## CsSnSe2S(1-11) slab (space group P-1)
r²SCAN+rVV10 results
surface energy σ: 0.29 J/m²

## ordered PdIn0.5Al0.5 (space group P63/mmc), H in an interstitial position (H_i)
r2SCAN meta-GGA results
binding energy for single-H insertion: -0.28 eV
ΔV_rel(H_i): 4.0 Å³
change in total magnetic moment of the cell on adding one H atom: 0.00 μB

## Nb4CN4 (space group I4/m)
a learned potential, on a structure that the potential relaxed and DFT didn't results
MLIP-relaxed volume (no DFT relaxation): 11.33 Å³ per atom
energy of formation ΔE_f from a machine-learned interatomic potential at the geometry optimized with that potential rather than DFT: -0.921 eV/atom
energy relative to competing phases from a machine-learning potential, on a geometry optimized with the potential but not with DFT: 212 meV/atom

## Sn2GeO6 (space group Pbcn)
r2SCAN meta-GGA results
computed band-gap energy: 2.30 eV